Computed values

With BEEF-vdW, we obtain for AlSn3Cu2 (Fmm2) (-3.6% uniaxial strain along [010]) a density of states within about 0.2 eV of the Fermi level of 0.390 states/eV per atom, an energy relative to the unstrained cell of 5.668 meV/atom and a uniaxial stress, positive in tension of -2.400 GPa.